Computed values

Within SCAN+rVV10, Sn substituting for Ti in TiPdTe4 (P-3m1) (1 in 4) is found to have a density of electronic states g(E) within roughly 0.4 eV on either side of the Fermi level of 0.402 states/eV per atom. The point defect Pb_Al (site 3 of 3) in Al₅Ni₄Ru (P4/mmm, #123) (1 in 20) was studied in vdW-DF2, where its density of electronic states g(E) within roughly 0.4 eV on either side of the Fermi level equals 0.485 states/eV per atom. Within DFT (PBEsol), the point defect Li_Pt in Cu3Au-type Cu₃Pt (1 in 8) is found to have a density of electronic states g(E) within roughly 0.4 eV on either side of the Fermi level of 0.411 states/eV per atom. The neutral point defect Ni_Al in Al₄Cu₂Ni (I4/mmm, #139) (28-atom cell) was studied in HSE06 hybrid DFT, where its density of electronic states g(E) within roughly 0.4 eV on either side of the Fermi level equals 0.249 states/eV per atom. Within HISS, the point defect P_Te (site 4 of 4) in a sheet of TiZrSe₂Te₂ (1 in 12) is found to have a density of electronic states g(E) within roughly 0.4 eV on either side of the Fermi level of 0.084 states/eV per atom. Within HSE06 hybrid DFT, WNb₄TiC₄ (P-1, #2) is found to have a density of electronic states g(E) within roughly 0.4 eV on either side of the Fermi level of 0.311 states/eV per atom. SnIn₂Au₄Sb (I4/mmm, #139) was studied in DFT (PBEsol), where its density of electronic states g(E) within roughly 0.4 eV on either side of the Fermi level equals 0.401 states/eV per atom. The point defect Ru_Fe in Fe₂YGe₂ (I4/mmm, #139) (1 in 10) was studied in DFT (PBEsol) (remark: doubtful), where its density of electronic states g(E) within roughly 0.4 eV on either side of the Fermi level equals 0.923 states/eV per atom, its spin polarization near the Fermi level equals -29.61 %, its total spin magnetic moment of the cell equals 4.244 Bohr magnetons and its maximum local spin moment equals 0.836 Bohr magnetons. Within rev-vdW-DF2, N substituting for Se in Nb5Se4 (I4/m) (1 in 12) is found to have a density of electronic states g(E) within roughly 0.4 eV on either side of the Fermi level of 0.538 states/eV per atom. The neutral point defect Zn_In (site 2 of 3) in SnIn₄Zn₃Ba₂ (P-4m2, #115) (30-atom cell) was studied in r2SCAN+SOC, where its density of electronic states g(E) within roughly 0.4 eV on either side of the Fermi level equals 0.364 states/eV per atom. In₈Ag₄Sr (C2/m, #12) was studied in optB88-vdW, where its density of electronic states g(E) within roughly 0.4 eV on either side of the Fermi level equals 0.337 states/eV per atom. Within r2SCAN+rVV10, In₃Ni₃Mg₂ (P6₃/mcm, #193) is found to have a density of electronic states g(E) within roughly 0.4 eV on either side of the Fermi level of 0.357 states/eV per atom. Within OFR2, ScRuSi (P-62m) is found to have a density of electronic states g(E) within roughly 0.4 eV on either side of the Fermi level of 0.288 states/eV per atom. Within r2SCAN+SOC, the point defect Mg_In (7-fold site) in In₄Pt₃ (R-3m, #166) (1 in 16) is found to have a density of electronic states g(E) within roughly 0.4 eV on either side of the Fermi level of 0.391 states/eV per atom. The neutral point defect V_Zr (site 2 of 4) in Zr₅HfN₃ (Cmmm, #65) (36-atom cell) was studied in r2SCAN meta-GGA, where its density of electronic states g(E) within roughly 0.4 eV on either side of the Fermi level equals 0.530 states/eV per atom. Within HSE12s, HfZrTi2As2 (I4mm) is found to have a density of electronic states g(E) within roughly 0.4 eV on either side of the Fermi level of 0.428 states/eV per atom. The point defect Cd_In (13-fold site) in Sn₆GaIn₈ (R-3, #148) (1 in 16) was studied in HSEsol, where its density of electronic states g(E) within roughly 0.4 eV on either side of the Fermi level equals 0.393 states/eV per atom. Fe₂Si (P-62m, #189) was studied in r2SCAN+rVV10, where its density of electronic states g(E) within roughly 0.4 eV on either side of the Fermi level equals 0.448 states/eV per atom, its spin polarization near the Fermi level equals -63.71 % and its maximum local spin moment equals 2.581 Bohr magnetons. Within DFT (PBEsol), Sn₃CuPd₁₂ (P4/mmm, #123) is found to have a density of electronic states g(E) within roughly 0.4 eV on either side of the Fermi level of 0.709 states/eV per atom. AuPd₂Co₃Y₆C₃ (C2/m, #12) was studied in OFR2, where its density of electronic states g(E) within roughly 0.4 eV on either side of the Fermi level equals 0.486 states/eV per atom. Within HISS, GaInSc₆ (P4/mmm, #123) is found to have a density of electronic states g(E) within roughly 0.4 eV on either side of the Fermi level of 1.119 states/eV per atom. Within r2SCAN meta-GGA, W substituting for V in Ti4VGe3 (C2/c) (1 in 4) is found to have a density of electronic states g(E) within roughly 0.4 eV on either side of the Fermi level of 0.751 states/eV per atom. Within optB88-vdW, Zn substituting for Al in Ti3Cu4Al (Pmm2) (1 in 4) is found to have a density of electronic states g(E) within roughly 0.4 eV on either side of the Fermi level of 0.713 states/eV per atom. BiLa₁₄Mg (P4/mmm, #123) was studied in DFT-LDA, where its density of electronic states g(E) within roughly 0.4 eV on either side of the Fermi level equals 1.312 states/eV per atom.